dissociative (e,2e) ionization of gas-phase Cu(PH3) to Cu⁺ and neutral PH3; CCSD(T)//ωB97X-D3(BJ) (remark: not checked against measurements); thermochemical threshold Eth(0 K) 8.22 eV
Mo(110) slab with a p(2×1) array of O adatoms in threefold-coordinated hollows (½ monolayer), S atom (in C2H5S; bonded to C, and to 3 Mo of the surface) of reacted EtSH (split into C2H5S (on Mo) and H (on Mo)), adsorption density 0.89 nm⁻²; r2SCAN on r2SCAN+rVV10 geometries (remark: other products may be lower); initial-state Bader charge of S (no core hole) -0.50 e; q_Bader(S) with the core hole (hole charge included) -0.42 e; Bader electron gain ΔN of the adsorbate in response to core ionization (overestimates the transferred charge) 0.77